Computed values

HSE06 ΔSCF on r2SCAN+rVV10 geometries predicts that a surface Zn atom (bonded to H and 3 O; 1.4 Å below the adsorbate-free surface's top heavy atom) beside intact adsorbed trisilylamine on ZnO(0001) (wurtzite, hydroxylated, 5.6 bridging OH/nm²) (adsorbate coverage of 0.92 per nm²) (remark: its lab check passed, but had no case like this; the slab has an unscreened polarization field; the slab's own field lowers the top's lines by roughly 0.2 eV against the substrate's; its calibration, in a metal, may not carry over; at best metastable, as a reacted form is lower; a bond of the surface opens) has a core-level Zn 2p3/2 binding energy (from the vacuum level of the adsorbate-free surface, calibrated to one measured line) of 1024.45 eV.